Simulation summary

Calculations on the Ti_{Hf}–Sn_{Hf} center in baddeleyite-type HfO2 (charge +1, spin 1/2, about C1 symmetry, nucleus: O with 1 Sn at 2.03 Å and 2 Hf at 2.07 to 2.18 Å, 2.8 Å from the atom with the most spin) with DFT-HSE06 yield an integrated p spin density inside the atomic PAW sphere of 0.023 electrons. With DFT-HSE06, we obtain for the Sc_{Zr}–F_{O} center in monoclinic ZrO2 (charge +1, spin 1/2, on the O site with 3 Zr at a mean 2.09 Å, about C1 symmetry, nucleus: O with 1 Sc at 2.16 Å and 2 Zr at 2.19 to 2.26 Å, with the most spin) an integrated p spin density inside the atomic PAW sphere of 0.668 electrons. Calculations on Ni_{Al} in sapphire (Al2O3) (charge 0, spin 1/2, about C1 symmetry, nucleus: O with 3 Al at 1.85 to 1.96 Å and 1 Ni at 1.98 Å, 1.98 Å from the atom with the most spin) with DFT-HSE06 yield an integrated p spin density inside the atomic PAW sphere of 0.034 electrons. With DFT-HSE06, we obtain for the S_{O}–Fe_{Ga} center in monoclinic Ga2O3 (charge 0, spin 5/2, on the O site with 3 Ga at a mean 1.91 Å and the Ga site with 6 O at a mean 2.00 Å, about C1 symmetry, nucleus: O with 3 Ga at 1.86 to 2.10 Å and 1 Fe at 2.15 Å, 2.15 Å from the atom with the most spin) an integrated p spin density inside the atomic PAW sphere of 0.056 electrons. With DFT-HSE06, we obtain for Cu on Hf's site in HfSiO4 in I41/amd (charge 0, spin 3/2, about Cs symmetry, nucleus: O with 1 Si at 1.64 Å, 1 Cu at 2.02 Å and 1 Hf at 2.27 Å, 2.02 Å from the atom with the most spin) (remark: a lower, rearranged state exists; the ground state is unsure) an integrated p spin density inside the atomic PAW sphere of 0.104 electrons. With DFT-HSE06, we obtain for the Va_{O}–Ga_{Hf} center in HfZrO4 in Pc (polar orthorhombic phase, Hf and Zr in alternate (001) planes, charge -2, spin 1/2, on the O site with 2 Hf and 1 Zr at a mean 2.11 Å, about C1 symmetry, nucleus: O with 2 Zr at 2.10 to 2.15 Å and 1 Hf at 2.14 Å, 4.08 Å from the atom with the most spin) an integrated p spin density inside the atomic PAW sphere of 0.008 electrons. With DFT-HSE06, we obtain for the F_{O}–B_{Mg} center in rock-salt MgO (charge +1, spin 1/2, about Cs symmetry, nucleus: O with 6 Mg at 2.04 to 2.13 Å, 4.19 Å from the atom with the most spin, mean of 2 alike) an integrated p spin density inside the atomic PAW sphere of 0.001 electrons. With DFT-HSE06, we obtain for Cr_{B} in cubic BN (charge -1, spin 2, about Cs symmetry, nucleus: N with 3 B at 1.49 to 1.51 Å and 1 Cr at 1.86 Å, 1.86 Å from the atom with the most spin, mean of 2 alike) an integrated p spin density inside the atomic PAW sphere of 0.008 electrons. Calculations on Pt_{Ga} in wurtzite GaN (charge -1, spin 1, about C3v symmetry, nucleus: N with 3 Ga at 1.90 to 1.91 Å and 1 Pt at 2.18 Å, 2.18 Å from the atom with the most spin, mean of 3 alike) with DFT-HSE06 yield an integrated p spin density inside the atomic PAW sphere of 0.121 electrons. With DFT-HSE06, we obtain for the H_{i}–Ca_{Al} center in 2H-AlN (charge +1, spin 1/2, about C1 symmetry, nucleus: N with 4 Al at 1.86 to 1.90 Å, 2.8 Å from the atom with the most spin) an integrated p spin density inside the atomic PAW sphere of 0.044 electrons. Calculations on the N_{O}–N_{O} center in cassiterite (SnO2) (charge +2, spin 1, about C1 symmetry, nucleus: N with 1 N at 1.28 Å and 3 Sn at 2.24 to 2.41 Å, part of the defect, 1.28 Å from the atom with the most spin) with DFT-HSE06 yield an integrated p spin density inside the atomic PAW sphere of 0.476 electrons. With DFT-HSE06, we obtain for the Ge_{Y}–Ca_{Y} center in cubic Y2O3 (charge +1, spin 1/2, on the Y site with 6 O at a mean 2.28 Å and the Y site with 6 O at a mean 2.28 Å, about C1 symmetry, nucleus: O with 2 Y at 2.23 to 2.29 Å and 1 Ca at 2.38 Å, with the most spin) an integrated p spin density inside the atomic PAW sphere of 0.681 electrons.